At the r2SCAN+rVV10 level, a bilayer of α-In2Se3 (fourfold side down) on α-In2Se3 (fourfold side up) with its upper layer shifted 5/12 of the cell's long diagonal from AcBbA AbBcA stacking (at -1% biaxial strain, sites lettered from the bottom, anions in capitals, AcBbA BcCaB is at 1/3) (remark: not checked against measurements; a layer's own planes slip at some shifts, so it may keep its form only by symmetry) shows a relative stacking energy ΔE (reference: AcBbA BcCaB) of 9.23 meV per unit cell, a spacing of the atomic planes bounding the van der Waals gap of 3.204 Å and a ΔV (top vacuum − bottom vacuum) of -1.9 mV.